Calculated properties

CH3CCH* + O* → CH2CCH* + OH* on W(110) by harmonic transition-state theory on rev-vdW-DF2 (remark: this method missed its lab check on barriers) → lg(kf/s⁻¹) at 200 °C, site-normalised, unit coverages -4.2, lg(kf/s⁻¹) at 300 °C, site-normalised, unit coverages -1.2, lg(kf/s⁻¹) at 400 °C, site-normalised, unit coverages 0.8, log10 of the site-normalized backward rate constant in s⁻¹ at unit coverages, 300 °C 10.7
reaction AlH(acac)* → AlH* + acac* on Al-terminated θ-CuAl2(001), acac: acetylacetonate by harmonic transition-state theory on r²SCAN+rVV10//rev-vdW-DF2 (remark: the same calculation in rev-vdW-DF2 missed its lab check on barriers; the surface itself rearranges) → decadic logarithm of the forward rate coefficient in s⁻¹ at 200 °C 4.6, decadic logarithm of the forward rate coefficient in s⁻¹ at 300 °C 6.2, decadic logarithm of the forward rate coefficient in s⁻¹ at 400 °C 7.3, log10 of the site-normalized backward rate constant in s⁻¹ at unit coverages, 300 °C 8.1
Si* + MoO2Cl2* → SiCl* + MoO2Cl* on Si-terminated Mo3Si(110) by harmonic transition-state theory on RPBE//rev-vdW-DF2 (remark: the barrier may be too low, as DFT didn't follow the whole path) → lg(kf/s⁻¹) at 200 °C, site-normalised, unit coverages 5.3, lg(kf/s⁻¹) at 300 °C, site-normalised, unit coverages 6.6, lg(kf/s⁻¹) at 400 °C, site-normalised, unit coverages 7.5, log10 of the site-normalized backward rate constant in s⁻¹ at unit coverages, 300 °C -0.3
SiClOC(CH3)(CHC(CH3)(O))* → SiOC(CH3)(CHC(CH3)(O))* + Cl* on Ni/Si-terminated NiSi(111) by harmonic transition-state theory on optB88-vdW//rev-vdW-DF2 (remark: the same calculation in rev-vdW-DF2 missed its lab check on barriers) → decadic logarithm of the forward rate coefficient in s⁻¹ at 200 °C 4.3, decadic logarithm of the forward rate coefficient in s⁻¹ at 300 °C 5.7, decadic logarithm of the forward rate coefficient in s⁻¹ at 400 °C 6.8
the reaction Ru(EtCp)(dmpd)* → Ru(cyclo[C(CHCH3)CHCHCHCH])(dmpd)* + H* on Ru(0001) precovered with 1.3 (EtCp) per nm², 1.59 nm² cell, dmpd: 2,4-dimethylpentadienyl by harmonic transition-state theory on rev-vdW-DF2 (remark: this method missed its lab check on clean surfaces' barriers; may be too fast, as any rise to the separated fragments isn't counted) → decadic logarithm of the forward rate coefficient in s⁻¹ at 200 °C 9.5, decadic logarithm of the forward rate coefficient in s⁻¹ at 300 °C 10.2, decadic logarithm of the forward rate coefficient in s⁻¹ at 400 °C 10.7
*SiHCl3 → *SiCl3 + *H on C54-TiSi2(111) (Si-terminated) by harmonic transition-state theory on rev-vdW-DF2 (remark: this method missed its lab check on barriers; an adsorbed state has a lower form, perhaps behind a barrier; a pose with a barely broken bond is lower; an earlier saddle may be higher; only an estimate, as no saddle converged) → decadic logarithm of the forward rate coefficient in s⁻¹ at 200 °C 12.6, decadic logarithm of the forward rate coefficient in s⁻¹ at 300 °C 12.5, decadic logarithm of the forward rate coefficient in s⁻¹ at 400 °C 12.4
SiHI3* → SiHI2* + I* step on ruthenium/silicon-terminated CsCl-type RuSi(110) by harmonic transition-state theory on r²SCAN+rVV10//rev-vdW-DF2 (remark: the same calculation in rev-vdW-DF2 missed its lab check on barriers; it probably has a faster way to split; DFT didn't follow the whole path) → decadic logarithm of the forward rate coefficient in s⁻¹ at 200 °C 11.6, decadic logarithm of the forward rate coefficient in s⁻¹ at 300 °C 11.8, decadic logarithm of the forward rate coefficient in s⁻¹ at 400 °C 11.9, log10 of the site-normalized backward rate constant in s⁻¹ at unit coverages, 300 °C -5.7, log10 of the reaction probability per incident gas molecule at 300 °C 0.0
*CH3CHCH2 → *CH3CCH2 + *H over Cu(111) by harmonic transition-state theory on r²SCAN+rVV10//rev-vdW-DF2 (remark: the same calculation in rev-vdW-DF2 missed its lab check on barriers) → decadic logarithm of the forward rate coefficient in s⁻¹ at 200 °C -0.4, decadic logarithm of the forward rate coefficient in s⁻¹ at 300 °C 1.9, decadic logarithm of the forward rate coefficient in s⁻¹ at 400 °C 3.6, log10 of the site-normalized backward rate constant in s⁻¹ at unit coverages, 300 °C 6.7, log10 of the reaction probability per incident gas molecule at 300 °C -8.9
CH3N(CH)CH* → CH3NCH* + CH* on Ir(111) by harmonic transition-state theory on optB88-vdW//rev-vdW-DF2 (remark: the same calculation in rev-vdW-DF2 missed its lab check on barriers) → decadic logarithm of the forward rate coefficient in s⁻¹ at 200 °C 3.6, decadic logarithm of the forward rate coefficient in s⁻¹ at 300 °C 5.2, decadic logarithm of the forward rate coefficient in s⁻¹ at 400 °C 6.4, log10 of the site-normalized backward rate constant in s⁻¹ at unit coverages, 300 °C -0.6
reaction TiCl4* + Si* → TiCl3* + SiCl* on Si-terminated TiSi(210) (axes b < c < a) by harmonic transition-state theory on rev-vdW-DF2 (remark: this method missed its lab check on barriers; a lower minimum lies just before the saddle) → lg(kf/s⁻¹) at 200 °C, site-normalised, unit coverages 3.3, lg(kf/s⁻¹) at 300 °C, site-normalised, unit coverages 4.9, lg(kf/s⁻¹) at 400 °C, site-normalised, unit coverages 6.0
the reaction SiI3* → SiI2* + I* on Mo(321) by harmonic transition-state theory on optB88-vdW//rev-vdW-DF2 (remark: the same calculation in rev-vdW-DF2 missed its lab check on barriers; a reactant or product has no intact minimum; further bonds break past the saddle) → decadic logarithm of the forward rate coefficient in s⁻¹ at 200 °C 11.9, decadic logarithm of the forward rate coefficient in s⁻¹ at 300 °C 12.0, decadic logarithm of the forward rate coefficient in s⁻¹ at 400 °C 12.0
bond cleavage in Ta(NH2)I* yielding Ta(NH)I* + H* on ε-TaN(10-11) terminated by N atoms by harmonic transition-state theory on optB88-vdW//rev-vdW-DF2 (remark: the same calculation in rev-vdW-DF2 missed its lab check on barriers) → decadic logarithm of the forward rate coefficient in s⁻¹ at 200 °C 5.1, decadic logarithm of the forward rate coefficient in s⁻¹ at 300 °C 6.5, decadic logarithm of the forward rate coefficient in s⁻¹ at 400 °C 7.5, log10 of the site-normalized backward rate constant in s⁻¹ at unit coverages, 300 °C -3.6